DFT results

orthorhombic Cu2CdGeTe2Se2 [Fmm2] / the study of doping limits (r2SCAN+rVV10, against HSE06's band edges) / p-type Fermi level limit above E_v -0.13 eV / CBM energy minus n-type Fermi-level pinning energy 0.195 eV
defect chalcopyrite ZnAl2Te4 / the study of doping limits (r2SCAN, against HSE06's band edges) / p-type Fermi level limit above E_v 0.53 eV / CBM energy minus n-type Fermi-level pinning energy 0.642 eV
orthorhombic Sr2LaGaO5 [Pna2_1] / the study of doping limits (r2SCAN, against HSE06's band edges) / p-type Fermi level limit above E_v 1.44 eV / CBM energy minus n-type Fermi-level pinning energy 2.11 eV
tetragonal CdBe4Te5 [I-4] / the study of doping limits (r2SCAN+rVV10, against HSE06's band edges) / p-type Fermi level limit above E_v -0.71 eV / CBM energy minus n-type Fermi-level pinning energy 0.90 eV / doping limit (lesser of n-type and p-type) -0.71 eV
MgZn2Te3 [Imm2] / the study of doping limits (r2SCAN, against HSE06's band edges) / p-type Fermi level limit above E_v -0.22 eV / CBM energy minus n-type Fermi-level pinning energy 0.36 eV / doping limit (lesser of n-type and p-type) -0.22 eV
tetragonal MgHg4Te5 [I-4] / the study of doping limits (r2SCAN+rVV10, against HSE06's band edges) / p-type Fermi level limit above E_v -0.08 eV / CBM energy minus n-type Fermi-level pinning energy -0.28 eV
tetragonal HgZnTe2 [I-42d] / the study of doping limits (r2SCAN+rVV10, against HSE06's band edges) / p-type Fermi level limit above E_v -0.40 eV / CBM energy minus n-type Fermi-level pinning energy 0.07 eV / doping limit (lesser of n-type and p-type) -0.40 eV
rhombohedral HfNF [R-3m] / the study of doping limits (r2SCAN, against HSE06's band edges) / p-type Fermi level limit above E_v 3.23 eV
orthorhombic Ag2S3 [Fdd2] / the study of doping limits (r2SCAN, against HSE06's band edges) / p-type Fermi level limit above E_v -0.43 eV
stannite Cu2HgSnSe4 / the study of doping limits (r2SCAN, against HSE06's band edges) / p-type Fermi level limit above E_v 0.16 eV / CBM energy minus n-type Fermi-level pinning energy -0.351 eV
anatase-type TaON / the study of doping limits (r2SCAN+rVV10, against HSE06's band edges) / p-type Fermi level limit above E_v 2.39 eV / CBM energy minus n-type Fermi-level pinning energy -0.18 eV
orthorhombic Pr2WN4 [Fddd] / the study of doping limits (r2SCAN, against HSE06's band edges) / p-type Fermi level limit above E_v 0.97 eV
rhombohedral ScSbTe3 [R3m] / the study of doping limits (r2SCAN+rVV10, against HSE06's band edges) / p-type Fermi level limit above E_v -0.57 eV / CBM energy minus n-type Fermi-level pinning energy 0.72 eV
ZnBe2Te3 [Imm2] / the study of doping limits (r2SCAN+rVV10, against HSE06's band edges) / p-type Fermi level limit above E_v -0.90 eV / CBM energy minus n-type Fermi-level pinning energy 0.83 eV
rhombohedral Mg2SeS [R-3m] / the study of doping limits (r2SCAN, against HSE06's band edges) / p-type Fermi level limit above E_v -0.09 eV / CBM energy minus n-type Fermi-level pinning energy -0.078 eV
tetragonal Li2TeO4 [P4_122] / the study of doping limits (r2SCAN, against HSE06's band edges) / p-type Fermi level limit above E_v 2.04 eV
monoclinic BiScO3 [C2/c] / the study of doping limits (r2SCAN, against HSE06's band edges) / p-type Fermi level limit above E_v 1.20 eV
rhombohedral Ba3Sr4O7 [R-3m] / the study of doping limits (r2SCAN, against HSE06's band edges) / p-type Fermi level limit above E_v 0.45 eV / CBM energy minus n-type Fermi-level pinning energy -0.24 eV
orthorhombic Cu2HgSiSe3S [Pmn2_1] / the study of doping limits (r2SCAN, against HSE06's band edges) / p-type Fermi level limit above E_v 0.09 eV / CBM energy minus n-type Fermi-level pinning energy 0.454 eV
GeSeS [P21/c] / the study of doping limits (r2SCAN+rVV10, against HSE06's band edges) / p-type Fermi level limit above E_v 0.02 eV / CBM energy minus n-type Fermi-level pinning energy -0.03 eV
orthorhombic SrLa2Al2O7 [Cmcm] / the study of doping limits (r2SCAN, against HSE06's band edges) / p-type Fermi level limit above E_v 1.50 eV
chalcopyrite CdGeP2 [I-42d] / the study of doping limits (r2SCAN+rVV10, against HSE06's band edges) / p-type Fermi level limit above E_v -0.08 eV / CBM energy minus n-type Fermi-level pinning energy 0.10 eV
monoclinic Hg3TeS2 [C2] / the study of doping limits (r2SCAN+rVV10, against HSE06's band edges) / p-type Fermi level limit above E_v -0.29 eV / CBM energy minus n-type Fermi-level pinning energy 0.21 eV / doping limit (lesser of n-type and p-type) -0.29 eV
Zn3Al2S6 [C2] / the study of doping limits (r2SCAN, against HSE06's band edges) / p-type Fermi level limit above E_v 1.21 eV / CBM energy minus n-type Fermi-level pinning energy 1.00 eV